HSE03 gives P_O (3-fold site) in LiH3O2 in C2/m (1-in-16 replacement) a theoretical widest gap near the Fermi level of 2.526 eV, a theoretical gap between filled and empty levels of 1.764 eV, a net spin moment of the cell of 1 μB and a largest spin moment on one atom of 0.375 μB. HSE06 hybrid DFT gives V_P (q = 0) in Ag2Na4PSb in Amm2 (32-atom simulation cell) a theoretical widest gap near the Fermi level of 0.694 eV and a theoretical gap between filled and empty levels of 0.000 eV. HSE06 hybrid DFT predicts that CdAt3 in C2 has a theoretical widest gap near the Fermi level of 2.325 eV and a theoretical gap between filled and empty levels of 2.325 eV. DD-r2SCANH predicts that V_Tl (q = 0) (4-fold site) in thallous carbonate in C2/m (36-atom simulation cell) has a theoretical widest gap near the Fermi level of 3.315 eV, a theoretical gap between filled and empty levels of 1.442 eV, a net spin moment of the cell of 1 μB and a largest spin moment on one atom of 0.289 μB.